DFT results

* In7 Pd3 (Im-3m, No. 229), Na-on-In substitution (NaIn) (7-fold site), site fraction 1/28: hybrid DFT (HSE06) ΔE_sub 0.8 eV
* Ba3Fe2SnO9 (P4/mmm), Zn substituting for Fe, 1 in 4: DFT (r2SCAN) ΔE_sub 1.3 eV